## Hf2AlN MAX phase (space group P63/mmc)
r²SCAN results
plasma frequency along the a axis: 4.7 eV
c-axis plasma frequency: 3.9 eV

## DyCdGa (space group P-62m)
r²SCAN results
plasma energy ħω_p: 1.7 eV
root mean square electron velocity on the Fermi surface: 0.46 ×10⁶ m/s
D(EF) including both spins: 0.12 per eV per atom
EPC constant λ: 0.10
transport EPC parameter: 0.12
energy below which phonons contribute 50% of the transport coupling constant λtr: 13 meV